Computed values

We ran r2SCAN+rVV10 on VW3Se8 (P-6m2, #187) and found that its volumetric mass density is 8.22 g/cm³. We ran r2SCAN+rVV10 on Na2(NH3)3BC3N3 (Cmc21) and found that its volumetric mass density is 1.33 g/cm³. We ran r2SCAN on Ti4Ir5Cu (P4/mmm, #123) (remark: elastically unstable) and found that its volumetric mass density is 13.9 g/cm³. When NH4Sn(HPO4)F (Pnma, #62) is calculated with r2SCAN+rVV10, the volumetric mass density is 3.22 g/cm³. When Cs2I3O8(IO3) (P6_3, #173) is calculated with r2SCAN, the volumetric mass density is 4.91 g/cm³. When La5Ru2Sb (I4/mcm, #140) is calculated with r2SCAN, the volumetric mass density is 7.38 g/cm³. When TaWO5 (C2/c, #15) is calculated with r2SCAN+U, the volumetric mass density is 8.67 g/cm³. When PdTe2 (Cmce, #64) is calculated with r2SCAN+rVV10 (remark: elastically unstable), the volumetric mass density is 7.78 g/cm³. Measurements on PdTe2 (Cd(OH)2 (C6) type, P-3m1) find a density of 8.3 g/cm³ (single crystal, X-ray density). We ran r2SCAN+U on Pb2V3O9 (Cc, #9) and found that its volumetric mass density is 6.17 g/cm³. We ran r2SCAN on Pb5(PO4)3Br (P63/m) and found that its volumetric mass density is 7.13 g/cm³. We ran r2SCAN on malayaite (CaSnSiO5) and found that its volumetric mass density is 4.52 g/cm³. Experiment gives it a density of 4.3 g/cm³ (malayaite). When NaBe2(BO3)F2 (C2, #5) is calculated with r2SCAN, the volumetric mass density is 2.43 g/cm³. When CaV2O6 (Pmn21) is calculated with r2SCAN, the volumetric mass density is 3.26 g/cm³. We ran r2SCAN on CuAl (P4/mmm, #123) and found that its volumetric mass density is 5.80 g/cm³. Experimentally, CuAl (body-centered orthorhombic) has a density of 5.13 g/cm³. When Ba9In3O2 (P-3m1) is calculated with r2SCAN, the volumetric mass density is 5.13 g/cm³. We ran r2SCAN on Pd2NiAl (I4/mmm, #139) and found that its volumetric mass density is 9.26 g/cm³. We ran r2SCAN+U on Sr3CoSb2O9 (C2/m) and found that its volumetric mass density is 6.13 g/cm³. We ran r2SCAN on Hf3Co2Ni (Cmmm, #65) and found that its volumetric mass density is 12.4 g/cm³. When Ba6Y2PtRu3O18 (P3m1, #156) is calculated with r2SCAN, the volumetric mass density is 6.74 g/cm³. When CaPd6Bi4 (P-6m2, #187) is calculated with r2SCAN, the volumetric mass density is 10.7 g/cm³. We ran r2SCAN+rVV10 on FrUSe3 (Pm-3m, #221) and found that its volumetric mass density is 7.08 g/cm³ and its heat of formation with spin-orbit effects included is -1.466 eV atom⁻¹. When SrScAu2 (Fm-3m, #225) is calculated with r2SCAN (remark: elastically unstable), the volumetric mass density is 9.46 g/cm³. When SrY4Si3O13 (P6_3, #173) is calculated with r2SCAN, the volumetric mass density is 4.66 g/cm³. When Nb7S8 (P3m1, #156) is calculated with r2SCAN, the volumetric mass density is 5.93 g/cm³. We ran r2SCAN+rVV10 on (NO2)AsF6 (C2/m, #12) and found that its volumetric mass density is 3.26 g/cm³. When ZrTa2N4 (Cmcm, #63) is calculated with r2SCAN, the volumetric mass density is 10.8 g/cm³. We ran r2SCAN+rVV10 on CuAuF5 (C2/c, #15) (remark: elastically unstable) and found that its volumetric mass density is 6.48 g/cm³. We ran r2SCAN on Ag3ZnGa12 (P4/mmm, #123) and found that its volumetric mass density is 7.29 g/cm³. When La3SnS6 (Cmc2_1, #36) is calculated with r2SCAN+rVV10, the volumetric mass density is 4.56 g/cm³. We ran r2SCAN on La8IrPt5 (I-4, #82) and found that its volumetric mass density is 9.95 g/cm³. We ran r2SCAN+rVV10 on MgSe (I4/m, #87) (remark: elastically unstable) and found that its volumetric mass density is 2.81 g/cm³. Measurements on MgSe (rock salt, Fm-3m) find a density of 4.21 g/cm³. We ran r2SCAN on Y3FeAl3Sn2 (P-62m, #189) and found that its volumetric mass density is 5.44 g/cm³.